DFT results

We ran harmonic transition-state theory on r2SCAN+rVV10//rev-vdW-DF2 on the reaction Ni(Me-amd)* → Ni(CH3NC(CH3)NCH2)* + H* on Ni-terminated δ-Ni2Si(100) (axes b < a < c) (Me-amd: N,N'-dimethylacetamidinate) (remark: the same calculation in rev-vdW-DF2 missed its lab check on barriers; the barrier may be too low, as DFT didn't follow the whole path) and found that its log10 of the forward rate constant in s⁻¹ (200 °C) is 4.9, its log10 of the forward rate constant in s⁻¹ (300 °C) is 6.3, its log10 of the forward rate constant in s⁻¹ (400 °C) is 7.3 and its log10 of the backward rate constant in s⁻¹ (300 °C, per site at unit coverages) is 7.4. When an isolated pair of neutral Cl and Kr atoms (lowest electronic state found, the interaction energy over the bare nuclei's repulsion) is calculated with scalar-relativistic r2SCAN (remark: not checked against measurements), the screening function (1.8 Å apart) is 0.00126, the screening function (2 Å apart) is 0.000640, the screening function (2.2 Å apart) is 0.000292, the screening function (2.4 Å apart) is 0.000110, the screening function (2.6 Å apart) is 2.29e-05 and the screening function (2.8 Å apart) is -1.36e-05. We ran r2SCAN+rVV10 on Sn_W–V_S complex in free-standing monolayer 2H-WS2 (remark: a lower bound, as the guest's own compounds aren't counted; not checked against measurements) and found that its formation energy when neutral (W-rich, with Sn from α-Sn) is 5.89 eV and its formation energy when neutral (S-rich, with Sn from α-Sn) is 4.61 eV. When substitutional As on one Si site 1.5 Å below the Si-terminated CoSi2(111) surface is calculated with RPBE on rescaled rev-vdW-DF2 geometries (remark: the same calculation in rev-vdW-DF2 missed its lab check on pure metals; the thin clean slab is slightly more stable with its upper planes slid), the substitution energy (As taken from gaseous AsH3 minus 3/2 H2, Si returned to solid Si) is 0.41 eV and the segregation energy (from the like site 6.1 Å deep, negative if this site is favored) is -0.03 eV.